| compound | space group | system | functional | remark | formation energy [eV] |
|---|---|---|---|---|---|
| In8PAs7 | R3 | neutral As-on-In antisite (site 1 of 4), 32-atom cell, from the pure elements | GGA-PBE | - | 0.9 |
| PtPdGeSi | Pmc21 | neutral Pt-on-Pd antisite, 32-atom cell, from the pure elements | GGA-PBE | - | -0.2 |
| defect chalcopyrite ZnGa2S4 | I-4 | neutral S interstitial, 35-atom cell, from the pure elements | GGA-PBEsol | - | 1.9 |
| TaMo2ReS8 | Pmm2 | neutral native Mo interstitial, 24-atom supercell, referenced to the pure elements | MACE-MPA-0+D3(BJ) (machine-learned potential) | - | 0.2 |
| HfTiO4 | C2/m | neutral H interstitial, 36-atom cell, from the pure elements | MACE-MPA-0 (machine-learned potential) | - | -0.3 |
| 4H-germanium | - | neutral vacancy (site 1 of 2), -3% biaxial (0001) strain, 32-atom supercell, elemental reference states | GFN1-xTB (tight binding) | - | 0.1 |
| ScSb3Se4Te2 | Cm | neutral Se monovacancy (next to 3 Sb and 3 Sc), 30-atom supercell, referenced to the pure elements | PET-OMat-S+D3(BJ) (machine-learned potential) | - | 2.5 |
| Al2PAs | P-4m2 | neutral As monovacancy, 32-atom supercell, referenced to the pure elements | DFT-LDA | doubtful: it includes the strain energy of another functional's geometry | 4.3 |
| Cd10SSe9 | P1 | neutral native Se interstitial, 40-atom supercell, referenced to the pure elements | PBEsol+D3(BJ) | doubtful: it includes the strain energy of another functional's geometry | 1.3 |
| Sc2Au2SnGe | P-4m2 | neutral native Sn interstitial, 24-atom supercell, referenced to the pure elements | PET-OMat-S (machine-learned potential) | - | 1.9 |
| HfTe2 | P-3m1 | neutral Hf vacancy, 27-atom cell, Hf-rich | PBE+D3(BJ) | - | 4.1 |
| PdZnAl4 | R-3m | neutral Pd-on-Zn antisite, 24-atom cell, from the pure elements | GGA-PBEsol | - | -2.0 |
| Hf3ZrO8 | I-42m | neutral O monovacancy (next to 1 Hf and 1 Zr), 24-atom supercell, referenced to the pure elements | GGA-PBE | - | 5.9 |
| Ta2AgAl5 | P4/mmm | neutral Ta on the Al site (next to 8 Al and 4 Ta), 32-atom supercell, referenced to the pure elements | GGA-PBE | - | 0.2 |
| rock-salt lead monotelluride | - | neutral Li at an interstitial site, 32-atom simulation cell, Te-rich chemical potentials | GGA-PBE | doubtful: it includes the strain energy of another functional's geometry | -0.3 |
| Sn2GeSi | P3m1 | neutral Ge monovacancy (next to 3 Si and 1 Sn), 32-atom supercell, referenced to the pure elements | RPBE | doubtful: it includes the strain energy of another functional's geometry | 1.2 |